DFT results

BaMg2P2O8 (P-3), -3% biaxial strain in the (0001) plane / rSCAN (remark: doubtful) / hole mass (harmonic mean over directions): 8.390 m_e
Bi2Sn3As6 (R3m, no. 160) / rSCAN / density of states within about 0.4 eV of the Fermi level: 0.253 states/eV per atom
Sr2Pt3AuGa4 (P-4m2, no. 115), on the lattice of Sr2Pt3AuSn4 / LDA (remark: doubtful) / density of states within about 0.2 eV of the Fermi level: 0.476 states/eV per atom
PbNbF6 (Fm-3m) / PET-MAD-S 1.6 (machine-learned potential) (remark: without LO-TO splitting) / highest zone-center phonon frequency: 606 cm-1
SrCaWO5 (P1, no. 1) / r2SCAN / lattice constant a: 4.411 Å / lattice constant b: 5.747 Å / lattice constant c: 6.144 Å / density: 5.013 g/cm³ / mean distance to the nearest neighbour: 1.986 Å
carbon ditelluride (P4_2/mnm, no. 136) / HSE06+D3 / volume: 40.4 Å³/atom
Nb3W (Immm, no. 71) / PET-OMat-S (machine-learned potential) / bulk modulus: 194 GPa
C6H5ClN2O2 (Pc), at 1.5 GPa / revPBE0 / calculated smallest direct gap: 3.072 eV
Cs3Na3Bi2 (P3m1) / r2SCAN / volume: 45.9 Å³/atom
Hf4CrN4 (I4/m, no. 87), on the lattice of Hf4TiN4 / r2SCAN / density of states within about 0.2 eV of the Fermi level: 0.326 states/eV per atom / spin polarisation near the Fermi level: 6.09 % / largest spin moment on one atom: 2.350 μB
V2PdAg (P4/mmm, no. 123) / r2SCAN / elastic constant C13: 131.8 GPa / elastic constant C33: 274.7 GPa / elastic constant C44: 105.6 GPa / Poisson's ratio (Hill average): 0.319
Mn2V3Pt2Ni3 (P4/mmm, no. 123) / r2SCAN (remark: doubtful) / lowest optical phonon at the zone centre (negative if imaginary): 52.20 cm⁻¹
SnGe2SeTe2 (Cm, no. 8) / LDA (remark: doubtful: it includes the strain energy of another functional's geometry) / formation energy: -0.20 eV/atom
CS14 (R-3m), at 1.5 GPa / PET-OMat-S+D3(BJ) (machine-learned potential) (remark: without LO-TO splitting) / highest zone-center phonon frequency: 1517 cm-1
MgPbZn4Te6 (P3m1, no. 156), on the lattice of MgHgZn4Te6 / GW (G₀W₀@r2SCAN) / calculated band gap: 1.55 eV
AuCu2GeTe4 (I-42m, no. 121), +3% biaxial strain in the (001) plane / MVS / calculated band gap: 0.00 eV